First-principles data

interstitial Zr in amorphous InGaZnO4, q = +4, average of the lowest-energy sites of the cells / DFT (r2SCAN) (remark: this method missed its lab check; a learned potential made the glass) / distance between Zr and the closest atom: 1.99 Å